Compound; Space group; Case; Functional; ΔE_sub [eV]
monoclinic Al2Ti; #12; Ti-site Cd (Cd_{Ti}), 1 in 18; PET-OMat-S (machine-learned potential); 2.23